First-principles data

Ti4Ba5O13 [Fmm2, #42] by r2SCAN+rVV10 with PBEsol's Born charges and ε∞ (remark: this method missed its lab check; functionals disagree over twofold along one direction; the cell is polar, so this may be a frozen ferroelectric's response) -> static relative permittivity (at 0 K) 47